First-principles data

According to PET-OMat-S (machine-learned potential), the Zr2NbN3 (10-10) surface [P-3m1] (8.4-Å-thick slab) has a γ_surf of 2.20 J/m2.